Simulation summary

* H-covered AlN(0001)-2×2 with N adatoms, reaction B(C2H5)3(g) + H* → B(C2H5)2* + C2H6(g) (exchange with a surface group; the molecule's C atom bonds to the surface group's H atom, and the rest of the molecule stays on the surface) at a surface N adatom, lateral cell size 1.00 nm²: RPBE//r²SCAN+rVV10 (remark: not checked against measurements; a higher saddle may lie on the way) activation barrier from an intermediate 1.05 eV, TS energy relative to isolated reactants 0.95 eV, reverse barrier, largest rise from a minimum to a saddle 1.34 eV
* 4H-SiC(0001), with one H on each top Si atom, etch step (*C)3Si• + NF3(g) → (*C)3SiF + NF2(g) (the dangling bond taking F from NF3), 0.98 nm² cell: RPBE//r²SCAN+rVV10 (remark: r2SCAN+rVV10 missed its lab check on barriers; on the hexagonally stacked one of this polytype's two terraces; semilocal DFT tends to lower or remove radicals' barriers) ΔE‡ relative to the adsorbed reactants 0.08 eV, TS energy relative to isolated reactants 0.13 eV, energy barrier for the reverse reaction, starting from an intermediate 3.74 eV, overall barrier height (greatest energy of any state above any preceding one, desorption steps included) 0.13 eV
* Si(100)-(2×1) with a monolayer of hydrogen (one H on every dimerized Si), reaction Si-H* + Al(acac)3 → Si-Al(acac)2* + Hacac (ligand exchange on a hydrogen-ended surface), lateral cell size 1.18 nm²: HSE06-D3(BJ)//r²SCAN+rVV10 with a ωB97M-V cluster correction (remark: not checked against measurements; crowded by its periodic images) barrier height ΔE‡ referenced to the adsorbed reactant state 2.36 eV, TS energy relative to isolated reactants 1.53 eV, reverse activation energy relative to the adsorbed products 0.23 eV
* clean (2×2)-reconstructed InP(111)A surface, reaction H2S(g) → SH* + H* (dissociative adsorption; SH goes to the In atom and H to the P atom) at two bonded surface atoms (bare In and bare P), lateral cell area of 1.80 nm²: r²SCAN+rVV10 (remark: this method missed its lab check on barriers) forward reaction barrier from the adsorbed state 0.44 eV, E<sub>TS</sub> relative to separated reactants -0.01 eV, E<sub>a</sub>,rev 1.01 eV